{"formula": "CdZn4S2Se3", "sg": "#44", "xc": "Stillinger-Weber (force field)", "V/N [Å³ per atom]": 22.6}
{"formula": "TiTa4W5", "sg": "#123", "xc": "PET-OMAD-S (machine-learned potential)", "V/N [Å³ per atom]": 16.3}
{"formula": "Fe2P-type Pd2Ge", "xc": "r²SCAN+SOC", "V/N [Å³ per atom]": 15.0}
{"formula": "Ir4Rh", "sg": "#166", "xc": "PET-OMat-S (machine-learned potential)", "V/N [Å³ per atom]": 14.4}
{"formula": "RhSeI", "sg": "#11", "xc": "rev-vdW-DF2", "V/N [Å³ per atom]": 25.5}
{"formula": "KRhSeS", "sg": "C2/m", "xc": "PBEsol", "V/N [Å³ per atom]": 21.1}
{"formula": "CrRu2Be", "sg": "Fm-3m", "xc": "LDA", "V/N [Å³ per atom]": 11.3}
{"formula": "CdHgSSe", "sg": "Pmn21", "xc": "PBEsol", "V/N [Å³ per atom]": 26.7}